First-principles data

## La(CN2)F (Cmcm), at 300 K
r²SCAN results
phonon frequency at which cumulative κ_lat reaches 50% of the total: 66 cm⁻¹
phonon frequency at which cumulative κ_lat reaches 90% of the total: 224 cm⁻¹